First-principles data

Formula; Symmetry; Case; Theory; Remark; Result
HfO2; Pca21; Ti on Hf's site, charge +1, spin 1/2, about C1 symmetry, nucleus: Hf with 7 O at 2.03 to 2.26 Å, 2.26 Å from the atom with the most spin; HSE06 hybrid DFT; "a lower, rearranged state exists; the electron may be partly the host's own"; "∫(ρ↑ − ρ↓) dV over the atom's Voronoi cell -0.004 electrons; integrated d spin density inside the atomic PAW sphere -0.005 electrons"
zinc-blende carborundum; -; B substitutional on Si complexed with a Si monovacancy (B_Si–V_Si), 3C polytype, charge -1, spin 1, about Cs symmetry, nucleus: Si with 4 C at 1.85 to 1.90 Å, 3.72 Å from the atom with the most spin, mean of 4 alike; HSE06 hybrid DFT; "the ground state is unsure; may be spin-contaminated"; "∫(ρ↑ − ρ↓) dV over the atom's Voronoi cell 0.009 electrons; net s-electron spin within the atom's projector augmented-wave sphere -0.003 electrons; l = 1 component of the spin population in the atom's PAW sphere -0.007 electrons; integrated d spin density inside the atomic PAW sphere 0.011 electrons"